Simulation summary

According to vdW-DF3-opt1, a neutral Pd-site vacancy (VPd) (site 4 of 4) in ZrPd₉Sb₂ (zirconium palladium antimonide) [P4/mmm] (24-atom cell) has a density of states within about 0.4 eV of the Fermi energy of 0.503 states/eV per atom.

According to HISS, Ca₂ScAg₄Ge₃ (calcium scandium silver germanide) [P-4m2] has a density of states within about 0.4 eV of the Fermi energy of 0.324 states/eV per atom.

According to r2SCAN+SOC, a neutral Sc vacancy (site 2 of 3) in MgSc5Pt4 [P4/mmm] (40-atom cell) (remark: doubtful: a label or description may not fit the structure that was computed) has a density of states within about 0.4 eV of the Fermi energy of 0.630 states/eV per atom.

According to DFT-LDA, PtCoO2 [R-3m] has a density of states within about 0.4 eV of the Fermi energy of 0.285 states/eV per atom.

According to DFT (PBEsol), BiFe₂SbO₈ [Immm] (remark: not the ground state) has a density of states within about 0.4 eV of the Fermi energy of 0.460 states/eV per atom, a spin polarization near the Fermi level of -45.04 % and a largest local magnetic moment (spin contribution) of 1.960 Bohr magnetons.

According to hybrid DFT (HSE06), Au₃Ag₇In₂ intermetallic [P2/m] has a density of states within about 0.4 eV of the Fermi energy of 0.266 states/eV per atom.

At the hybrid DFT (HSE06) level, a Ga substitutional on Fe (GaFe) (next to 8 Fe) in D03 triiron aluminide (4.17% Ga) shows a density of states within about 0.4 eV of the Fermi energy of 0.420 states/eV per atom, a spin polarization near the Fermi level of -49.54 %, a total spin moment per cell of 63.22 Bohr magnetons and a largest local magnetic moment (spin contribution) of 3.066 Bohr magnetons.

According to MS1, YAuSi (yttrium gold silicide) [P-6m2] has a density of states within about 0.4 eV of the Fermi energy of 0.506 states/eV per atom.

According to DFT (r2SCAN), a Co substitutional on Si (CoSi) in nickel monosilicide [Pmmn] (6.25% Co) has a density of states within about 0.4 eV of the Fermi energy of 0.229 states/eV per atom, a spin polarization near the Fermi level of -9.28 %, a total spin moment per cell of 1.777 Bohr magnetons and a largest local magnetic moment (spin contribution) of 1.459 Bohr magnetons.

At the BEEF-vdW level, TaV₂Si₆ (tantalum vanadium silicide) [C222] shows a density of states within about 0.4 eV of the Fermi energy of 0.407 states/eV per atom.

According to EV93, a neutral La vacancy (next to 4 S, 1 Se and 4 Te) in a sheet of La2SeSTe4 (32-atom cell) has a density of states within about 0.4 eV of the Fermi energy of 0.366 states/eV per atom.

According to HSE12s, a Ce substitutional on Y (CeY) in ThSi2-type yttrium disilicide (1 in 10) has a density of states within about 0.4 eV of the Fermi energy of 0.430 states/eV per atom.

At the DFT (r2SCAN) level, a substitutional Ti impurity (TiTa) (16-fold site) in tantalum [P6₃/mmc] (1 in 36) shows a density of states within about 0.4 eV of the Fermi energy of 0.811 states/eV per atom.

At the optB86b-vdW level, an Ir substitutional on W (IrW) in WRh₃ intermetallic [P6₃/mmc] (1 in 6) shows a density of states within about 0.4 eV of the Fermi energy of 0.919 states/eV per atom.

At the DFT (r2SCAN) level, Sc substituting for Ti in rock-salt TiN [Fm-3m] (6.25% Sc) shows a density of states within about 0.4 eV of the Fermi energy of 0.390 states/eV per atom.

According to hybrid DFT (HSE06), a Ga substitutional on In (GaIn) in PdCu₄In intermetallic [F-43m] (1 in 4) has a density of states within about 0.4 eV of the Fermi energy of 0.262 states/eV per atom.

According to r2SCAN+D4, a Cs substitutional on Ba (CsBa) in BaZnGa intermetallic [P6₃/mmc] (1 in 8) has a density of states within about 0.4 eV of the Fermi energy of 0.778 states/eV per atom.

At the SOGGA level, an Au substitutional on Cu (AuCu) in Heusler AlCu₂Hf [Fm-3m] (1 in 16) shows a density of states within about 0.4 eV of the Fermi energy of 0.293 states/eV per atom.

At the DFT (PBEsol) level, an Au substitutional on Ni (AuNi) in CuNiP (copper nickel phosphide) [F-43m] (1 in 8) shows a density of states within about 0.4 eV of the Fermi energy of 0.576 states/eV per atom.

At the DFT (r2SCAN) level, Ag substituting for Pd in MnFe5PtPd [Amm2] (1 in 4) shows a density of states within about 0.4 eV of the Fermi energy of 0.631 states/eV per atom, a spin polarization near the Fermi level of -54.84 %, a total spin moment per cell of 76.41 Bohr magnetons and a largest local magnetic moment (spin contribution) of 3.826 Bohr magnetons.

According to WC, a Hf substitutional on Ta (HfTa) in TaSnSe₂ (tantalum tin selenide) [P6₃/mmc] (1 in 8) has a density of states within about 0.4 eV of the Fermi energy of 0.429 states/eV per atom.

At the HISS level, a neutral Sc-site vacancy (VSc) in MgScNb₂N₄ (magnesium scandium niobium nitride) [P2/m] (32-atom cell) shows a density of states within about 0.4 eV of the Fermi energy of 0.225 states/eV per atom.

According to vdW-DF2, a neutral Sn vacancy in Ca2ZnSn [P4/mmm] (32-atom cell) has a density of states within about 0.4 eV of the Fermi energy of 0.498 states/eV per atom.

According to hybrid DFT (HSE06), Cd substituting for Al in YbAl2 [Fd-3m] (1 in 16) has a density of states within about 0.4 eV of the Fermi energy of 0.441 states/eV per atom.